First-principles data

According to DFT-r2SCAN, ScHf2Co3 (space group #123) has a plasma frequency of 4.14 eV, a Fermi velocity v_F (rms) of 5.41 ×10⁵ m/s, a ρλ of 16.1 ×10⁻¹⁶ Ω m², an ω_p,min of 3.68 eV, a largest principal plasma frequency of 4.35 eV and a product of resistivity and electron mean free path along the most favourable axis of 14.8 ×10⁻¹⁶ Ω m².
At the DFT-r2SCAN level, WPt2 (space group #63) shows a plasma frequency of 3.96 eV, a Fermi velocity v_F (rms) of 4.93 ×10⁵ m/s, a ρλ of 16.8 ×10⁻¹⁶ Ω m², an ω_p,min of 2.50 eV, a largest principal plasma frequency of 5.34 eV and a product of resistivity and electron mean free path along the most favourable axis of 9.89 ×10⁻¹⁶ Ω m².
According to DFT-r2SCAN, Ti6N5 (space group #12) has a plasma frequency of 3.37 eV, a Fermi velocity v_F (rms) of 3.12 ×10⁵ m/s, a ρλ of 14.8 ×10⁻¹⁶ Ω m², an ω_p,min of 3.12 eV, a largest principal plasma frequency of 3.50 eV and a product of resistivity and electron mean free path along the most favourable axis of 13.8 ×10⁻¹⁶ Ω m².
According to DFT-r2SCAN, Ti4WRh3 (space group #123) has a plasma frequency of 4.14 eV, a Fermi velocity v_F (rms) of 3.48 ×10⁵ m/s, a ρλ of 10.7 ×10⁻¹⁶ Ω m², an ω_p,min of 2.63 eV, a largest principal plasma frequency of 4.71 eV and a product of resistivity and electron mean free path along the most favourable axis of 8.22 ×10⁻¹⁶ Ω m².